First-principles data

compound  symmetry  method  remark  largest site-resolved magnetic moment [Bohr magnetons]  saturation magnetic polarisation Js [T]  energy by which FM order is favored over the best competing order [meV per magnetic atom]
monoclinic YbSbO₄  P2/c, no. 13  DFT (r2SCAN)  -  0.93  0.00  -1
triclinic NaSrTiRuO₆  P1̄, no. 2  r2SCAN+U  -  1.42  0.00  -124
CoPdS2Br2  P-3m1  r2SCAN+rVV10  the magnetic order is undecided  2.55  0.27  0.0
tetragonal Ba₂VSi₂O₇I  P4bm, no. 100  r2SCAN+U  -  1.51  0.00  -5